At the PBE level, a 2D form of Sb2Te3 (uniaxial Δa/a0 = -0.8%, with a the shortest lattice vector) shows an E_vac − E_CBM of 4.31 eV.